First-principles data

According to PBEsol, the (13-1) face of SrMgCdP2 in Cm, monoclinic has an E_surf of 0.57 J m-2.